Simulation summary

Formula & Space group & System & Functional & Remark & Result \\
\hline
tetragonal AlCuNi & I4mm & (100) in-plane biaxial strain of +1% & PET-OMat-S (machine-learned potential) & - & energy relative to the unstrained cell 0.333 meV/atom; mean in-plane stress, positive in tension 0.537 GPa \\
MgZn7O8 & Cm & +3% uniaxial strain along [100] & rigid-ion Morse (force field) & - & energy relative to the unstrained cell 3.290 meV/atom; uniaxial stress, positive in tension 3.176 GPa \\
ReO3-type tungsten trioxide & - & ε_[001] = -2%, uniaxial & rev-vdW-DF2 & - & energy relative to the unstrained cell 11.50 meV/atom; uniaxial stress, positive in tension -13.86 GPa \\
rhombohedral ordered Sn₀.₅Ge₀.₅Se & R3̄m & (0001) in-plane biaxial strain of +2.4% & DFT (LDA) & - & energy relative to the unstrained cell 8.265 meV/atom; mean in-plane stress, positive in tension 2.316 GPa \\
tetragonal AgClO₄Pb₄ & P4/n & (001) in-plane biaxial strain of -2.25%, no out-of-plane cell relaxation & rev-vdW-DF2 & - & energy relative to the unstrained cell 5.350 meV/atom; mean in-plane stress, positive in tension -1.604 GPa \\
orthorhombic Au₄BiIn₇ & Amm2 & (100) in-plane biaxial strain of +2.4% & DFT-r2SCAN & doubtful & energy relative to the unstrained cell 8.115 meV/atom \\
GaAlP2 & P-4m2 & +0.5% biaxial strain in the (001) plane & SevenNet-l3i5 (machine-learned potential) & - & energy relative to the unstrained cell 0.347 meV/atom; mean in-plane stress, positive in tension 0.531 GPa \\
zinc-blende indium phosphide & - & (001) in-plane biaxial strain of -1% & DFT-PBE & - & energy relative to the unstrained cell 1.443 meV/atom; mean in-plane stress, positive in tension -0.874 GPa \\